DFT results

| Formula | Symmetry | Method | G-modulus [GPa] | Young's modulus (Y) [GPa] |
|---|---|---|---|---|
| LiMgTi2NbC2O3 | R3m, no. 160 | r2SCAN | 89 | 227 |
| Os3AgB2 | P-6m2 | r2SCAN+rVV10 | 123 | 322 |
| In4SeS4 | I4/m | PBEsol | 30 | 78 |
| BaIn4Se7 | Pmn2_1, no. 31 | r2SCAN | 7 | 18 |
| Nb5C4O | R-3m | r2SCAN | 124 | 324 |
| Tl3Ir5Te10 | C2/m | r2SCAN | 21 | 53 |
| InGa2N3 | Cmc2_1, no. 36 | r2SCAN+rVV10 | 89 | 228 |
| NaCl-type ThN | - | r2SCAN | 91 | 236 |
| Ba4AgHgSiSb | P4/mmm, no. 123 | r2SCAN+rVV10 | 20 | 51 |
| HfMn2Co3Sb3 | Imm2, no. 44 | r2SCAN | 65 | 164 |
| Pb4HfSn3O12 | R3, no. 146 | r2SCAN+rVV10 | 28 | 70 |
| SrCrRhO4 | Pnma | r2SCAN | 98 | 251 |
| PtSnS4 | P2/c, no. 13 | r2SCAN+rVV10 | 21 | 54 |
| Ba8Al16O31 | C2, no. 5 | r2SCAN | 44 | 113 |
| FeAsP | Pmn2_1, no. 31 | r2SCAN | 145 | 338 |
| Ca2ScNbO6 | R3, no. 146 | r2SCAN | 79 | 203 |